Relaxed structures from a DFT study of interstitial H near the interface of SiO2 on 4H-SiC(11-20)

They can include metastable forms and reference structures, such as a clean host or a free molecule. Learned potentials proposed many of the starting structures, and made any amorphous part.

A periodic cell (C80H5O57Si106, net moment 1 μB), relaxed in r2SCAN:
248
Lattice="10.6618 0 0 0 10.0772 0 0.455 0.5969 26.1351" pbc="T T T"
C 8.102 2.118 0.516
Si 2.803 0.16 0.616
C 2.823 2.082 0.58
C 6.417 9.524 0.609
Si 8.118 0.216 0.707
Si 4.57 5.193 0.714
C 4.55 7.082 0.656
C 10.048 7.226 0.735
Si 6.341 7.628 0.657
Si 1.018 2.638 0.763
Si 6.328 2.728 0.762
C 0.931 4.535 0.771
C 6.335 4.601 0.808
Si 9.919 5.357 0.777
C 1.085 9.518 0.751
Si 1.173 7.674 0.882
Si 9.019 2.734 2.131
Si 0.124 0.176 2.219
Si 5.447 0.154 2.156
Si 3.696 2.673 2.18
C 3.683 4.556 2.234
C 7.268 7.112 2.216
Si 3.717 7.717 2.246
Si 9.044 7.776 2.228
C 3.673 9.621 2.19
C 9.012 9.663 2.222
C 5.46 2.043 2.252
C 0.118 2.06 2.256
C 9.025 4.625 2.261
Si 1.909 5.167 2.282
Si 7.247 5.228 2.301
C 1.98 7.037 2.366
Si 2.799 0.171 3.743
C 2.792 2.063 3.735
C 8.132 2.093 3.715
C 6.356 9.62 3.72
Si 8.126 0.199 3.753
Si 1.01 2.684 3.789
Si 6.35 2.686 3.778
C 1.014 4.566 3.812
C 6.347 4.576 3.807
Si 4.575 5.203 3.777
Si 9.908 5.217 3.8
C 4.609 7.103 3.771
C 9.912 7.119 3.778
Si 1.033 7.723 3.818
Si 6.377 7.736 3.76
C 1.026 9.613 3.758
Si 0.132 0.172 5.304
Si 5.463 0.17 5.281
C 0.127 2.063 5.321
C 5.462 2.064 5.311
Si 3.683 2.686 5.288
Si 9.015 2.698 5.288
C 3.685 4.576 5.312
C 9.016 4.585 5.326
Si 1.91 5.206 5.333
Si 7.24 5.212 5.332
C 1.919 7.102 5.342
C 7.251 7.109 5.306
Si 3.697 7.727 5.304
Si 9.022 7.738 5.313
C 3.688 9.616 5.287
C 9.012 9.63 5.295
Si 2.799 0.169 6.833
Si 8.127 0.177 6.837
C 2.795 2.064 6.829
C 8.125 2.072 6.834
C 4.583 7.102 6.838
Si 6.357 7.731 6.841
C 1.02 9.619 6.846
C 6.351 9.62 6.829
Si 1.016 2.689 6.859
Si 6.348 2.69 6.852
C 1.02 4.578 6.866
C 6.351 4.579 6.864
Si 4.576 5.207 6.851
Si 9.906 5.215 6.859
C 9.909 7.112 6.852
Si 1.026 7.731 6.864
C 5.46 2.065 8.393
C 10.786 2.07 8.402
Si 3.68 2.684 8.373
Si 9.012 2.698 8.383
C 3.686 4.574 8.388
C 9.017 4.586 8.391
Si 1.911 5.21 8.4
Si 7.241 5.213 8.396
C 1.917 7.106 8.393
C 7.241 7.109 8.383
Si 3.693 7.724 8.372
Si 9.017 7.736 8.389
C 3.689 9.611 8.373
C 9.012 9.625 8.377
Si 5.464 10.248 8.377
Si 10.79 10.254 8.388
C 2.785 2.047 9.897
C 8.122 2.078 9.927
Si 1.014 2.692 9.947
Si 6.345 2.691 9.94
C 1.02 4.578 9.937
C 6.357 4.579 9.937
Si 4.578 5.196 9.928
Si 9.909 5.222 9.924
C 4.583 7.095 9.907
C 9.915 7.115 9.918
Si 1.014 7.734 9.918
Si 6.358 7.736 9.918
C 1.018 9.624 9.926
C 6.352 9.623 9.925
Si 2.794 10.237 9.911
Si 8.134 10.262 9.919
Si 3.663 2.659 11.428
C 3.673 4.526 11.445
C 1.888 7.102 11.442
C 7.293 7.1 11.421
Si 3.639 7.707 11.399
C 9.033 9.657 11.445
C 5.447 2.07 11.486
C 10.783 2.094 11.517
Si 9.011 2.707 11.467
C 9.033 4.594 11.464
Si 1.916 5.206 11.471
Si 7.249 5.209 11.472
Si 9.068 7.768 11.483
C 3.681 9.594 11.459
Si 5.446 10.255 11.462
Si 10.8 10.274 11.471
H 5.493 7.046 12.581
C 2.743 2.027 12.922
C 4.455 6.93 12.879
C 8.101 2.082 13.004
Si 6.336 2.696 13.05
C 6.354 4.593 13.029
Si 4.53 5.079 13.014
Si 9.953 5.243 12.983
C 9.971 7.122 13.026
Si 1.08 7.748 13.018
Si 6.955 7.997 13.001
C 1.009 9.626 13.015
C 6.321 9.712 13.01
Si 2.775 10.229 12.997
Si 8.135 10.254 13.004
Si 1.03 2.734 13.068
C 1.084 4.627 13.054
Si 3.872 7.682 14.414
Si 3.561 2.565 14.463
Si 8.987 2.754 14.454
C 9.039 4.632 14.496
Si 7.281 5.309 14.509
C 2.087 7.208 14.541
C 3.742 9.52 14.487
C 9.02 9.598 14.513
Si 10.729 10.24 14.529
C 5.36 2.045 14.586
C 10.733 2.056 14.598
C 3.701 4.461 14.617
Si 1.991 5.324 14.609
C 7.314 7.163 14.582
Si 9.076 7.731 14.573
Si 5.458 10.237 14.602
H 8.553 9.993 15.422
H 2.866 2.018 15.643
O 4.785 7.25 15.729
O 0.969 5.046 15.84
O 3.099 9.452 15.827
O 5.466 2.691 15.905
O 6.424 5.006 15.866
Si 10.028 5.324 15.938
O 9.764 6.942 15.892
O 0.604 9.49 15.879
O 6.206 9.473 15.855
O 0.345 2.44 16.012
O 8.455 2.355 15.973
Si 4.979 4.28 16.006
Si 6.305 7.829 15.999
Si 1.802 8.403 15.974
Si 9.687 2.811 16.957
O 9.607 4.431 17.239
O 4.35 4.622 17.442
O 1.673 7.602 17.359
O 6.931 7.487 17.459
O 9.676 2.061 18.353
Si 7.165 8.133 18.94
Si 4.555 4.267 18.998
Si 1.74 7.785 18.959
O 8.613 8.876 18.982
O 3.323 8.011 19.23
O 5.86 9.075 19.163
O 4.032 2.783 19.276
O 6.122 4.327 19.365
O 0.641 8.914 19.36
O 3.676 10.411 19.634
O 1.399 6.466 19.844
Si 9.313 2.107 19.924
O 3.735 5.284 19.921
Si 4.407 9.018 19.868
Si 9.844 9.205 20.009
Si 3.302 1.742 20.242
O 1.716 2.022 20.239
O 7.76 2.443 20.161
O 7.194 7.093 20.169
O 9.698 0.657 20.478
O 10.162 3.205 20.744
Si 6.878 3.695 20.653
Si 2.459 5.698 20.813
Si 0.987 2.982 21.316
O 7.748 4.862 21.332
O 1.726 4.411 21.436
O 9.729 8.388 21.389
O 4.607 8.643 21.425
Si 7.179 6.343 21.603
O 3.718 1.786 21.8
O 5.806 3.25 21.755
O 3.02 6.614 22.03
O 5.659 6.343 22.174
Si 4.416 7.361 22.393
Si 5.002 2.208 22.667
O 8.114 6.993 22.749
O 1.012 2.287 22.789
Si 8.992 8.347 22.82
O 5.904 0.921 22.977
O 7.996 9.576 23.125
Si 7.195 0.66 23.915
O 8.079 2.025 23.922
O 4.421 7.888 23.915
O 4.538 2.897 24.04
O 10.043 3.771 24.044
O 10.139 8.277 23.965
Si 0.859 3.127 24.162
O 2.225 4.015 24.337
O 7.592 4.561 24.429
Si 8.645 3.303 24.74
Si 3.639 3.666 25.12
Si 3.964 8.352 25.38
Si 10.304 8.981 25.403
O 6.476 10.471 25.374
O 4.316 5.097 25.527
Si 7.767 5.796 25.498
O 7.448 7.421 25.461
O 0.971 9.956 25.523
O 3.873 9.992 25.477
O 9.151 10.116 25.521
O 0.758 2.449 25.634
H 6.013 2.884 25.735
O 9.377 5.653 25.674
O 2.474 7.744 25.7
H 1.913 5.528 26.036

A periodic cell (C80H5O57Si106, net moment 1 μB), relaxed in r2SCAN:
248
Lattice="10.6618 0 0 0 10.0772 0 0.455 0.5969 26.1351" pbc="T T T"
C 8.105 2.117 0.515
Si 2.807 0.159 0.614
C 2.825 2.081 0.58
C 6.42 9.524 0.609
Si 8.121 0.215 0.707
Si 4.574 5.191 0.712
C 4.555 7.081 0.655
C 10.053 7.224 0.732
Si 6.346 7.628 0.654
C 1.088 9.516 0.747
Si 1.021 2.636 0.762
Si 6.332 2.728 0.761
C 0.935 4.532 0.768
C 6.339 4.6 0.806
Si 9.923 5.355 0.774
Si 1.177 7.672 0.875
Si 9.023 2.732 2.129
Si 0.128 0.174 2.216
Si 5.451 0.152 2.156
Si 3.7 2.671 2.179
C 3.688 4.554 2.231
C 7.274 7.111 2.212
Si 3.722 7.715 2.242
Si 9.05 7.773 2.224
C 3.677 9.619 2.188
C 9.017 9.661 2.221
C 5.465 2.041 2.251
C 0.122 2.057 2.255
C 9.03 4.622 2.259
Si 1.914 5.164 2.276
Si 7.252 5.226 2.298
C 1.986 7.034 2.357
Si 2.804 0.168 3.741
C 2.797 2.06 3.734
C 8.137 2.089 3.713
C 6.361 9.617 3.719
Si 8.131 0.196 3.752
Si 1.016 2.681 3.786
Si 6.355 2.683 3.776
C 1.02 4.562 3.806
C 6.353 4.574 3.804
Si 4.582 5.2 3.773
Si 9.914 5.214 3.796
C 4.617 7.1 3.765
C 9.919 7.116 3.773
Si 1.04 7.72 3.807
Si 6.384 7.733 3.756
C 1.031 9.61 3.755
Si 0.138 0.169 5.301
Si 5.469 0.167 5.28
C 0.132 2.058 5.317
C 5.469 2.06 5.31
Si 3.69 2.683 5.286
Si 9.021 2.693 5.286
C 3.693 4.573 5.309
C 9.024 4.58 5.323
Si 1.918 5.202 5.326
Si 7.248 5.208 5.328
C 1.929 7.098 5.324
C 7.26 7.105 5.3
Si 3.706 7.724 5.296
Si 9.029 7.734 5.307
C 3.694 9.613 5.285
C 9.018 9.625 5.295
Si 2.804 0.166 6.832
Si 8.133 0.173 6.838
C 2.801 2.06 6.829
C 8.132 2.067 6.833
Si 4.586 5.205 6.846
C 4.595 7.099 6.828
C 9.923 7.106 6.842
Si 1.037 7.726 6.839
Si 6.369 7.727 6.835
C 1.026 9.614 6.843
C 6.357 9.616 6.828
Si 1.022 2.682 6.855
Si 6.355 2.686 6.851
C 1.028 4.57 6.858
C 6.361 4.576 6.86
Si 9.917 5.208 6.854
C 5.466 2.063 8.391
C 10.793 2.058 8.397
Si 3.687 2.682 8.373
Si 9.019 2.689 8.382
C 3.697 4.572 8.384
C 9.03 4.577 8.388
Si 1.92 5.201 8.388
Si 7.256 5.207 8.392
C 1.929 7.099 8.352
C 7.268 7.103 8.37
Si 3.708 7.722 8.36
Si 9.036 7.729 8.379
C 3.69 9.61 8.374
C 9.019 9.618 8.381
Si 5.467 10.245 8.376
Si 10.795 10.245 8.388
C 2.793 2.053 9.903
C 8.128 2.067 9.925
Si 1.015 2.679 9.943
Si 6.352 2.686 9.938
C 1.03 4.557 9.925
C 6.371 4.575 9.932
Si 4.598 5.199 9.919
Si 9.923 5.207 9.923
C 4.63 7.094 9.872
C 9.932 7.106 9.92
Si 1.039 7.73 9.866
Si 6.388 7.73 9.903
C 1.015 9.618 9.939
C 6.353 9.619 9.919
Si 2.795 10.239 9.919
Si 8.13 10.25 9.924
C 2.049 7.025 11.251
Si 3.678 2.672 11.437
Si 1.95 5.171 11.445
C 7.278 7.112 11.447
Si 3.76 7.714 11.393
C 5.453 2.065 11.485
C 10.776 2.09 11.516
Si 9.005 2.699 11.467
C 3.713 4.546 11.457
C 9.035 4.586 11.46
Si 7.257 5.214 11.469
Si 9.05 7.744 11.46
C 3.676 9.601 11.463
C 9.009 9.629 11.471
Si 5.448 10.253 11.462
Si 10.783 10.265 11.493
H 1.576 7.442 12.138
C 2.734 2.045 12.919
C 4.634 7.047 12.907
C 8.087 2.065 13.004
Si 6.33 2.701 13.045
C 6.372 4.586 13.027
C 1.085 4.662 13.047
Si 4.588 5.167 13.01
Si 9.941 5.24 12.981
C 9.87 7.107 13.024
Si 6.38 7.75 12.966
C 6.308 9.64 12.999
Si 2.756 10.239 13.003
Si 8.085 10.246 13.009
Si 1.017 2.746 13.074
C 0.971 9.702 13.067
Si 0.733 7.961 13.6
Si 3.56 2.607 14.446
Si 3.84 7.701 14.41
Si 8.962 2.758 14.462
C 9.02 4.631 14.493
Si 7.272 5.323 14.511
C 7.232 7.183 14.529
C 3.719 9.541 14.495
C 8.962 9.608 14.524
C 5.35 2.054 14.573
C 10.712 2.093 14.622
C 3.711 4.515 14.601
Si 1.978 5.351 14.624
C 2.073 7.237 14.642
Si 8.99 7.743 14.582
Si 5.447 10.236 14.588
Si 10.678 10.282 14.607
H 8.43 9.985 15.406
H 2.858 2.094 15.638
O 0.926 5.08 15.835
O 4.729 7.276 15.753
O 3.087 9.532 15.837
O 5.459 2.706 15.889
O 6.422 5.019 15.875
Si 9.98 5.329 15.943
O 9.642 6.933 15.909
O 6.176 9.482 15.857
O 8.433 2.358 15.983
O 0.322 2.504 16.026
Si 4.974 4.298 16.003
Si 6.264 7.833 15.994
O 0.611 9.635 15.999
Si 1.793 8.502 16.056
Si 9.656 2.832 16.972
O 9.563 4.449 17.253
O 4.335 4.624 17.438
O 1.638 7.665 17.414
O 6.912 7.501 17.45
O 9.661 2.073 18.363
Si 7.157 8.139 18.933
Si 4.534 4.278 18.996
Si 1.722 7.817 19.015
O 8.607 8.883 18.98
O 5.853 9.08 19.171
O 4.018 2.792 19.28
O 3.311 8.018 19.269
O 6.1 4.347 19.368
O 0.637 8.955 19.417
O 3.672 10.42 19.637
Si 9.292 2.12 19.932
O 3.704 5.293 19.912
O 1.374 6.489 19.88
Si 4.404 9.03 19.883
Si 9.819 9.222 20.026
Si 3.29 1.75 20.246
O 1.703 2.027 20.241
O 7.738 2.458 20.156
O 7.194 7.098 20.163
O 9.658 0.671 20.498
Si 6.858 3.708 20.65
O 10.147 3.213 20.753
Si 2.443 5.706 20.825
Si 0.974 2.986 21.32
O 7.74 4.867 21.328
O 1.714 4.415 21.444
O 9.701 8.393 21.396
O 4.607 8.658 21.441
Si 7.173 6.349 21.596
O 3.708 1.79 21.804
O 5.791 3.262 21.755
O 3.017 6.618 22.04
O 5.651 6.345 22.16
Si 4.415 7.365 22.395
Si 4.994 2.213 22.666
O 1.007 2.284 22.79
O 8.101 6.99 22.755
Si 8.976 8.344 22.83
O 5.901 0.93 22.976
O 7.98 9.571 23.138
Si 7.187 0.665 23.918
O 8.08 2.025 23.921
O 4.433 7.883 23.919
O 4.537 2.896 24.043
O 10.045 3.772 24.046
O 10.132 8.274 23.967
Si 0.859 3.124 24.163
O 2.225 4.013 24.337
O 7.594 4.559 24.428
Si 8.646 3.302 24.74
Si 3.639 3.666 25.122
Si 3.97 8.35 25.38
Si 10.306 8.98 25.402
O 6.474 10.478 25.378
O 4.318 5.096 25.526
Si 7.77 5.795 25.496
O 7.452 7.42 25.459
O 0.974 9.953 25.519
O 3.877 9.99 25.476
O 9.154 10.116 25.521
O 0.76 2.446 25.635
H 6.017 2.885 25.734
O 9.38 5.653 25.672
O 2.479 7.742 25.693
H 1.915 5.526 26.032

A periodic cell (C80H5O57Si106, charge +1), relaxed in r2SCAN:
248
Lattice="10.6618 0 0 0 10.0772 0 0.455 0.5969 26.1351" pbc="T T T"
C 8.102 2.121 0.516
Si 2.803 0.166 0.613
C 2.822 2.086 0.58
C 6.417 9.526 0.609
Si 8.117 0.22 0.705
Si 4.57 5.196 0.71
C 4.55 7.086 0.654
C 10.049 7.229 0.737
Si 6.341 7.631 0.653
Si 1.018 2.642 0.761
Si 6.328 2.732 0.759
C 0.931 4.538 0.772
C 6.335 4.603 0.808
Si 9.919 5.361 0.774
C 1.086 9.522 0.752
Si 1.175 7.677 0.88
Si 9.019 2.737 2.126
Si 0.123 0.18 2.216
Si 5.446 0.158 2.152
Si 3.696 2.676 2.176
C 3.683 4.56 2.234
C 7.268 7.115 2.216
Si 3.717 7.72 2.24
Si 9.044 7.779 2.225
C 3.673 9.624 2.19
C 9.012 9.666 2.224
C 5.46 2.046 2.252
C 0.117 2.064 2.257
C 9.025 4.628 2.261
Si 1.91 5.17 2.278
Si 7.247 5.231 2.297
C 1.981 7.04 2.367
Si 2.798 0.175 3.737
Si 8.125 0.203 3.749
C 2.792 2.067 3.736
C 8.132 2.095 3.716
C 6.355 9.623 3.72
Si 1.01 2.688 3.785
Si 6.35 2.689 3.773
C 1.014 4.569 3.813
C 6.347 4.579 3.807
Si 4.576 5.206 3.771
Si 9.908 5.22 3.796
C 4.61 7.106 3.77
C 9.912 7.122 3.78
Si 1.033 7.727 3.813
Si 6.377 7.739 3.754
C 1.025 9.616 3.76
Si 0.13 0.175 5.298
Si 5.462 0.174 5.274
C 0.126 2.066 5.322
C 5.462 2.066 5.312
Si 3.683 2.689 5.282
Si 9.015 2.7 5.282
C 3.685 4.579 5.314
C 9.016 4.587 5.327
Si 1.911 5.209 5.329
Si 7.241 5.214 5.325
C 1.919 7.105 5.344
C 7.25 7.111 5.307
Si 3.696 7.731 5.294
Si 9.021 7.741 5.307
C 3.686 9.619 5.288
C 9.011 9.631 5.297
Si 2.795 0.175 6.824
Si 8.125 0.179 6.831
C 2.793 2.068 6.832
C 8.124 2.072 6.835
Si 6.348 2.692 6.846
Si 4.577 5.208 6.845
C 4.583 7.104 6.835
Si 6.358 7.734 6.833
C 1.017 9.622 6.848
C 6.349 9.621 6.829
Si 1.015 2.692 6.854
C 1.02 4.58 6.87
C 6.351 4.581 6.864
Si 9.907 5.214 6.853
C 9.911 7.111 6.852
Si 1.023 7.734 6.857
Si 3.686 7.732 8.346
C 5.457 2.068 8.394
C 10.786 2.071 8.405
Si 3.679 2.69 8.367
Si 9.01 2.694 8.378
C 3.687 4.579 8.392
C 9.019 4.582 8.393
Si 1.91 5.209 8.397
Si 7.244 5.211 8.389
C 1.913 7.108 8.4
C 7.248 7.107 8.379
Si 9.022 7.735 8.379
C 3.681 9.618 8.375
C 9.011 9.623 8.38
Si 5.46 10.252 8.367
Si 10.786 10.256 8.382
C 2.784 2.066 9.907
C 8.119 2.069 9.926
Si 1.006 2.693 9.948
Si 6.344 2.689 9.933
C 1.025 4.582 9.947
C 6.358 4.58 9.937
Si 4.583 5.192 9.924
Si 9.909 5.209 9.922
C 4.601 7.094 9.881
C 9.908 7.106 9.928
Si 1.012 7.737 9.92
Si 6.375 7.737 9.903
C 1.006 9.626 9.934
C 6.343 9.622 9.919
Si 2.778 10.259 9.899
Si 8.123 10.252 9.914
Si 3.669 7.785 11.282
Si 3.664 2.673 11.44
C 5.444 2.07 11.487
C 10.771 2.082 11.518
Si 8.999 2.692 11.465
C 3.696 4.561 11.474
C 9.029 4.582 11.463
Si 1.924 5.201 11.478
Si 7.25 5.202 11.468
C 1.933 7.113 11.461
C 7.249 7.106 11.459
Si 9.04 7.738 11.466
C 3.678 9.62 11.457
C 9 9.622 11.461
Si 5.449 10.264 11.451
Si 10.777 10.261 11.478
C 2.737 2.029 12.929
H 3.503 7.024 12.851
C 8.083 2.043 13.002
Si 6.334 2.677 13.048
C 6.383 4.56 13.03
Si 4.602 5.077 13.037
Si 9.944 5.228 12.979
C 4.606 6.983 12.986
C 9.951 7.112 13.01
Si 1.065 7.751 13.027
Si 6.38 7.767 12.963
C 0.995 9.62 13.021
C 6.286 9.634 12.999
Si 2.758 10.23 13.006
Si 8.083 10.228 12.994
Si 1.014 2.722 13.071
C 1.08 4.624 13.058
Si 3.564 2.572 14.466
Si 8.968 2.73 14.455
C 9.03 4.611 14.487
Si 7.281 5.292 14.511
C 7.234 7.159 14.503
Si 9.01 7.7 14.533
C 3.726 9.525 14.505
C 8.98 9.555 14.476
Si 10.688 10.224 14.523
C 5.359 2.037 14.583
C 10.714 2.04 14.598
C 3.717 4.475 14.619
Si 1.982 5.309 14.622
C 2.08 7.2 14.561
Si 3.863 7.703 14.575
Si 5.455 10.228 14.61
H 8.492 9.935 15.382
H 2.868 2.04 15.653
O 0.946 5.053 15.842
O 4.785 7.257 15.847
O 3.065 9.432 15.843
O 5.473 2.681 15.899
O 6.43 5.001 15.871
Si 9.999 5.308 15.935
O 9.682 6.921 15.856
O 0.555 9.48 15.877
O 6.212 9.464 15.854
O 8.44 2.333 15.97
O 0.326 2.43 16.005
Si 4.989 4.269 16.027
Si 6.334 7.822 16.023
Si 1.745 8.397 15.999
Si 9.668 2.793 16.964
O 9.581 4.417 17.231
O 4.349 4.614 17.448
O 7.013 7.476 17.445
O 1.619 7.587 17.37
O 9.666 2.045 18.355
Si 7.195 8.114 18.948
Si 4.551 4.286 19.017
Si 1.727 7.792 18.977
O 8.625 8.884 18.993
O 5.866 9.024 19.13
O 3.307 8.052 19.192
O 3.964 2.835 19.311
O 6.124 4.306 19.36
O 0.641 8.929 19.37
O 3.76 10.444 19.61
Si 4.419 9.017 19.849
Si 9.316 2.107 19.935
O 3.769 5.358 19.907
O 1.406 6.475 19.865
Si 9.847 9.213 20.03
O 7.763 2.438 20.169
O 7.223 7.071 20.168
Si 3.299 1.732 20.257
O 1.702 1.95 20.256
O 9.698 0.663 20.5
O 10.179 3.213 20.728
Si 6.872 3.683 20.66
Si 2.478 5.699 20.816
Si 0.999 2.96 21.308
O 7.742 4.846 21.345
O 1.781 4.37 21.389
O 9.734 8.384 21.399
O 4.6 8.631 21.404
Si 7.188 6.333 21.611
O 5.785 3.239 21.744
O 3.708 1.764 21.816
O 3.022 6.604 22.047
O 5.666 6.349 22.174
Si 4.419 7.361 22.392
Si 4.995 2.197 22.672
O 1.008 2.29 22.79
O 8.124 6.982 22.756
Si 8.995 8.341 22.829
O 5.906 0.917 22.978
O 7.995 9.568 23.13
Si 7.196 0.657 23.916
O 8.08 2.023 23.921
O 4.426 7.902 23.909
O 4.539 2.896 24.041
O 10.041 3.776 24.044
O 10.143 8.274 23.972
Si 0.856 3.131 24.161
O 2.223 4.019 24.336
O 7.589 4.561 24.431
Si 8.643 3.304 24.737
Si 3.638 3.67 25.117
Si 3.965 8.358 25.375
Si 10.306 8.984 25.404
O 6.476 10.472 25.376
O 4.316 5.1 25.526
Si 7.767 5.798 25.495
O 7.448 7.423 25.461
O 0.972 9.959 25.525
O 3.874 9.997 25.477
O 9.152 10.118 25.522
O 0.756 2.453 25.635
H 6.011 2.883 25.735
O 9.376 5.656 25.675
O 2.477 7.747 25.7
H 1.913 5.532 26.036

A periodic cell (C80H5O57Si106, charge +1), relaxed in r2SCAN:
248
Lattice="10.6618 0 0 0 10.0772 0 0.455 0.5969 26.1351" pbc="T T T"
C 8.102 2.125 0.52
Si 2.803 0.169 0.616
C 2.823 2.09 0.584
C 6.417 9.531 0.61
Si 8.118 0.224 0.706
Si 4.571 5.2 0.713
C 4.551 7.09 0.658
C 10.049 7.233 0.74
Si 6.342 7.636 0.656
Si 1.02 2.646 0.765
Si 6.329 2.736 0.762
C 0.932 4.542 0.776
C 6.336 4.608 0.811
Si 9.92 5.365 0.778
C 1.085 9.525 0.754
Si 1.173 7.681 0.886
Si 9.02 2.741 2.129
Si 0.124 0.184 2.219
Si 5.447 0.163 2.155
Si 3.697 2.681 2.178
C 3.684 4.564 2.237
C 7.269 7.12 2.219
Si 3.718 7.725 2.245
Si 9.045 7.783 2.228
C 3.674 9.629 2.193
C 9.013 9.67 2.227
C 0.119 2.068 2.261
C 5.461 2.05 2.255
C 9.026 4.632 2.265
Si 1.911 5.175 2.283
Si 7.248 5.236 2.3
C 1.982 7.045 2.374
Si 2.8 0.179 3.741
C 2.794 2.071 3.739
C 8.133 2.1 3.72
C 6.356 9.628 3.723
Si 8.127 0.207 3.752
Si 1.012 2.692 3.789
Si 6.351 2.694 3.776
C 1.016 4.574 3.818
C 6.349 4.584 3.811
Si 4.578 5.211 3.774
Si 9.91 5.225 3.8
C 4.611 7.111 3.774
C 9.915 7.127 3.785
Si 1.035 7.731 3.822
Si 6.379 7.744 3.758
C 1.027 9.621 3.765
Si 0.133 0.179 5.304
Si 5.464 0.179 5.278
C 0.128 2.07 5.327
C 5.463 2.071 5.315
Si 3.685 2.694 5.285
Si 9.016 2.705 5.286
C 3.687 4.584 5.316
C 9.018 4.592 5.332
Si 1.913 5.213 5.333
Si 7.242 5.219 5.329
C 7.254 7.116 5.31
Si 3.701 7.736 5.301
Si 9.024 7.746 5.312
C 3.689 9.624 5.292
C 9.013 9.636 5.302
C 1.923 7.109 5.357
Si 2.799 0.18 6.829
Si 8.127 0.184 6.836
C 2.795 2.073 6.834
C 8.126 2.078 6.84
Si 6.348 2.698 6.849
Si 4.579 5.215 6.846
C 4.586 7.111 6.841
Si 6.362 7.739 6.837
C 6.351 9.627 6.833
Si 1.018 2.696 6.857
C 1.023 4.586 6.874
C 6.353 4.587 6.867
Si 9.91 5.22 6.857
C 9.917 7.117 6.86
Si 1.028 7.739 6.871
C 1.021 9.626 6.856
C 5.457 2.075 8.396
C 10.786 2.072 8.408
Si 3.68 2.694 8.369
Si 9.01 2.7 8.383
C 3.688 4.584 8.391
C 9.021 4.59 8.397
Si 1.914 5.212 8.4
Si 7.246 5.217 8.392
C 1.92 7.114 8.432
C 7.26 7.113 8.381
Si 3.699 7.739 8.362
Si 9.03 7.742 8.385
C 3.683 9.624 8.378
C 9.013 9.629 8.387
Si 5.461 10.258 8.372
Si 10.787 10.26 8.386
C 2.784 2.068 9.906
C 8.117 2.078 9.93
Si 1.006 2.688 9.946
Si 6.341 2.697 9.936
C 1.019 4.576 9.938
C 6.359 4.585 9.938
Si 4.586 5.203 9.919
Si 9.908 5.215 9.927
C 4.611 7.101 9.877
C 9.928 7.115 9.945
Si 6.382 7.742 9.904
Si 1.012 7.768 9.928
C 6.343 9.629 9.921
Si 2.792 10.259 9.91
Si 8.119 10.262 9.918
C 1.011 9.636 9.951
Si 3.667 2.679 11.438
Si 3.796 7.755 11.379
C 5.442 2.077 11.488
C 10.764 2.095 11.519
Si 8.992 2.704 11.469
C 3.695 4.564 11.463
C 9.026 4.594 11.465
Si 1.92 5.144 11.463
Si 7.247 5.217 11.47
C 1.963 7.068 11.477
C 7.267 7.116 11.45
Si 9.026 7.754 11.464
C 3.673 9.617 11.457
C 8.995 9.636 11.466
Si 5.449 10.269 11.46
Si 10.762 10.282 11.48
H 2.386 7.06 12.507
C 2.726 2.044 12.922
C 4.633 7.053 12.899
C 8.076 2.063 13.007
Si 6.321 2.701 13.05
C 6.367 4.585 13.027
Si 4.588 5.164 13.014
Si 9.931 5.233 12.985
C 9.903 7.123 13.025
Si 6.378 7.755 12.966
C 6.295 9.643 13
C 0.975 9.652 13.027
Si 2.758 10.245 13.001
Si 8.072 10.245 13.002
Si 1.006 2.731 13.075
C 1.069 4.635 13.055
Si 0.931 7.821 13.129
Si 3.847 7.703 14.412
Si 3.556 2.606 14.453
Si 8.957 2.749 14.462
C 9.021 4.628 14.494
Si 7.267 5.311 14.513
C 2.046 7.227 14.538
C 7.232 7.172 14.519
C 3.707 9.537 14.492
C 8.968 9.577 14.492
Si 10.672 10.252 14.55
C 5.344 2.053 14.578
C 10.707 2.062 14.606
C 3.71 4.514 14.601
Si 1.977 5.329 14.618
Si 8.977 7.722 14.569
Si 5.439 10.236 14.596
H 8.469 9.96 15.391
H 2.851 2.093 15.642
O 4.731 7.267 15.742
O 0.94 5.074 15.837
O 3.053 9.494 15.82
O 5.45 2.703 15.892
O 6.418 5.015 15.873
Si 9.993 5.327 15.94
O 9.681 6.94 15.871
O 0.552 9.486 15.884
O 6.176 9.472 15.851
O 8.434 2.352 15.978
O 0.321 2.454 16.011
Si 4.971 4.295 16.017
Si 6.269 7.825 16.001
Si 1.777 8.432 16
Si 9.662 2.815 16.97
O 9.578 4.437 17.237
O 4.332 4.63 17.443
O 6.924 7.48 17.44
O 1.648 7.603 17.359
O 9.666 2.065 18.359
Si 7.156 8.119 18.936
Si 4.538 4.284 19.008
Si 1.723 7.791 18.97
O 8.603 8.863 18.972
O 5.85 9.056 19.145
O 3.302 8.042 19.212
O 3.965 2.823 19.291
O 6.11 4.311 19.353
O 0.62 8.917 19.352
O 3.713 10.437 19.619
O 1.393 6.469 19.849
Si 9.301 2.106 19.936
O 3.748 5.337 19.915
Si 4.402 9.026 19.862
Si 9.824 9.2 20.01
O 7.749 2.443 20.162
O 7.186 7.078 20.16
Si 3.285 1.743 20.252
O 1.691 1.976 20.255
O 9.673 0.651 20.477
O 10.157 3.201 20.75
Si 6.862 3.692 20.652
Si 2.459 5.701 20.815
Si 0.983 2.968 21.318
O 7.732 4.858 21.333
O 1.747 4.388 21.405
O 9.717 8.383 21.389
O 4.591 8.642 21.416
Si 7.168 6.341 21.604
O 5.784 3.249 21.746
O 3.704 1.78 21.809
O 3.006 6.614 22.04
O 5.648 6.348 22.173
Si 4.405 7.364 22.393
Si 4.991 2.206 22.669
O 8.104 6.993 22.749
O 1.008 2.29 22.798
Si 8.984 8.345 22.823
O 5.899 0.925 22.979
O 7.991 9.577 23.13
Si 7.191 0.664 23.916
O 8.076 2.029 23.925
O 4.415 7.897 23.914
O 4.535 2.901 24.043
O 10.041 3.779 24.049
O 10.133 8.278 23.968
Si 0.856 3.133 24.167
O 2.221 4.023 24.342
O 7.59 4.567 24.433
Si 8.642 3.308 24.739
Si 3.638 3.674 25.12
Si 3.963 8.36 25.379
Si 10.305 8.986 25.402
O 6.475 10.477 25.378
O 4.316 5.103 25.53
Si 7.768 5.803 25.498
O 7.449 7.428 25.464
O 0.972 9.96 25.527
O 3.873 9.999 25.48
O 9.153 10.122 25.525
O 0.756 2.456 25.641
H 6.012 2.888 25.738
O 9.377 5.66 25.678
O 2.476 7.749 25.709
H 1.915 5.536 26.041
